Calculated properties

DFT-PBEsol run on Pd2AuZn3 (#123), at 10 GPa (remark: without LO-TO splitting) finished: top zone-centre optical mode = 233 cm-1
DFT-HSE06 run on WMnCoGa (#139) finished: volume = 12.4 Å³ per atom
DFT-PBEsol run on ScInCu2O4 (#187), 2 + 2 superlattice finished: mean phonon thermal conductivity κph at a temperature of 300 K = 15.60 W/mK, κL perpendicular to c at 300 K = 15.10 W/mK, lattice thermal conductivity in the c direction at 300 K = 16.58 W/mK, mean κ_lat of the monoisotopic crystal at T = 300 K = 15.83 W/mK
DFT (LDA) run on Ca6ZrSe8 (#225) finished: volume = 25.4 Å³ per atom